Simulation summary

At the DFT-PBEsol level, Sr5CaMg2Ag4 (space group #139) (remark: without LO-TO splitting) shows a highest optical phonon frequency at Γ of 170 1/cm.
According to DFT-PBEsol, MgZn2SSe2 (space group #119) (biaxial ε∥ = +3%, (100) plane) (remark: without LO-TO splitting) has a highest optical phonon frequency at Γ of 326 1/cm.
At the hybrid DFT (HSE06) level, CaCu2P2 (space group #139) (remark: without LO-TO splitting) shows a highest optical phonon frequency at Γ of 431 1/cm.
According to MACE-MPA-0 (machine-learned potential), Co2NiAl3 (space group #123) (same cell size and shape as Co2PtAl3) (remark: doubtful: it relaxed to a cell whose proportions differ from the given one's by over 8%; without LO-TO splitting) has a highest optical phonon frequency at Γ of 288 1/cm.